DFT results

SrMnWO₆ (No. 149) was studied in DFT (r2SCAN), where its net magnetic moment μ equals 0.3 μB per atom. Within SevenNet-0 (machine-learned potential), CdGe₃Se₂Te₂ (No. 160) (remark: without LO-TO splitting) is found to have a top zone-centre optical mode of 174 cm-1. NbFe₂Co₈ (No. 12) (under +1.8% shear between [010] and [100]) was studied in PET-OMat-S (machine-learned potential), where its strain energy per atom equals 1.325 meV per atom and its shear stress equals 2.037 GPa. SbB2N3 (P63/m) was studied in rVV10, where its wavenumber of the lowest-lying optical phonon at the Brillouin zone centre (negative if imaginary) equals -277.7 cm-1. Zr₄NO (No. 109) (-2% [001] uniaxial strain) was studied in DFT (r2SCAN), where its cell volume per atom equals 16 Å³ per atom. CaAu₂SiS₄ (No. 23) was studied in PET-MAD-S 1.6 (machine-learned potential), where its ΔEf equals -0.9 eV atom⁻¹. Within MS-PBEl, Ta₂Ni₅Pd₅ (No. 47) (remark: doubtful: it includes the strain energy of another functional's geometry) is found to have a ΔEf of -0.3 eV atom⁻¹. orthorhombic tridymite (SiO2) (C2221) (+1.6% biaxial strain in the (010) plane) was studied in non-SCC DFTB (tight binding), where its strain energy per atom equals 0.568 meV per atom and its average in-plane stress (tensile positive) equals 0.406 GPa.